First-principles data

With PBEsol, we obtain for ScHfIrAg [F-43m] a lowest zone-center optical phonon frequency (negative if imaginary) of 76.95 cm-1, an e-ph coupling constant of 0.717 and an electron mean free path λ (300 K) of 2.881 nm.
With MS1, we obtain for Al3NPSb [P3m1] (on the lattice of Ga3NPSb) (remark: doubtful) a mean density of states in a window of roughly ±0.2 eV centred on EF of 0.142 states/eV per atom.
Calculations on cubic Pd₃Cu [Pm3̄m, No. 221] with HSE06 yield an average volume per atom of 14.2 Å³/atom.
Calculations on triclinic ZnGa₂STe₂Se [P1, No. 1] with HSE06 (remark: doubtful: it includes the strain energy of another functional's geometry) yield a ΔH_mix relative to ZnGa₂SSe₃ (P1) and ZnGa₂STe₃ (P1) of 12.31 meV/atom.
Calculations on tetragonal CdCuZn₂ [P4/mmm, No. 123] with PBEsol (remark: without LO-TO splitting) yield a highest-frequency Γ mode without LO–TO splitting of 187 cm-1.
Calculations on CsRbLi2Hg2S4 [Cmm2] with evGW0@PBEsol yield a calculated lowest direct bandgap of 4.340 eV.
Calculations on rhombohedral CsInS₂ [R3̄m, No. 166] with HSE06 yield a calculated VBM–CBM gap of 3.00 eV.
Calculations on orthorhombic Fr₂Tl₃InCl₆ [Amm2, No. 38] with r2SCAN+SOC (remark: doubtful: the cell and its end members may not have kept one structure) yield a ΔH_mix relative to FrTl₂Cl₃ (I4/mmm) and FrIn₂Cl₃ (I4/mmm) of -6.467 meV/atom.
With HISS, we obtain for Si5C3Ge2 [I-4m2] a calculated VBM–CBM gap of 0.00 eV.
Calculations on hexagonal ScRhGa [P6̄m2, No. 187] with mBEEF yield a mean density of states in a window of roughly ±0.2 eV centred on EF of 0.609 states/eV per atom and an average electron speed at the Fermi level of 4.796 10⁵ m/s.
With r2SCAN, we obtain for trigonal ordered Sc₀.₂₅Ga₀.₂₅Al₀.₅N [P3m1, No. 156] (at 1.5 GPa) a lattice parameter a of 3.208 Å, a unit-cell parameter c of 10.37 Å, a D_calc of 4.035 g/cm^3, a nearest-neighbor distance averaged over all atoms of 1.926 Å, a shortest N–neighbor distance in the first coordination shell of 1.890 Å and a maximum distance from N to its first-shell neighbors of 2.153 Å.
Calculations on KGaH4 [F-43m] with HSE06 yield a calculated lowest direct bandgap of 6.158 eV.
Calculations on chalcopyrite AgGaTe₂ (-2.25% uniaxial strain along [110]) with optB88-vdW (remark: doubtful: the pseudopotential, basis or grid may have caused an error; without LO-TO splitting) yield a highest-frequency Γ mode without LO–TO splitting of 198 cm-1.
Calculations on chalcopyrite CuAlTe₂ with r2SCAN yield a G_VRH of 27.31 GPa, an E_VRH of 71.00 GPa, a C11 of 84.30 GPa, a C12 of 47.90 GPa, a C13 of 47.27 GPa and a C33 of 79.73 GPa.
Calculations on beta-MoB [Cmcm] (-1.6% biaxial strain in the (001) plane) with PBEsol (remark: without LO-TO splitting) yield a highest-frequency Γ mode without LO–TO splitting of 683 cm-1.
Calculations on tetragonal MgSnGe₂O₄ [I4mm, No. 107] with HSE06 yield a calculated VBM–CBM gap of 2.16 eV.